Computed values

r²SCAN+rVV10 gives HfS2:Ta (space group P-3m1) with Ta substituting 4.17% of Hf, [Ta_Hf] = 6.2×10²⁰ cm⁻³ (bulk layered crystal, periodic array of neutral dopants, at the undoped r2SCAN+rVV10 lattice, site symmetry -3m) (remark: not checked against measurements; another form is close in energy, and other methods may prefer it) an interatomic distance from Ta averaged over its first nearest neighbors (1NN) of 2.485 Å, a distance of Ta from the ideal lattice position of 0.00 Å, a net magnetic moment per dopant of 0.93 Bohr magnetons, a mean bond distance between the atom to be replaced and its first neighbours in the perfect host crystal of 2.539 Å, an average linear lattice strain if the cell were allowed to relax of -0.184 % and a stress-free strain along c of 0.016 %.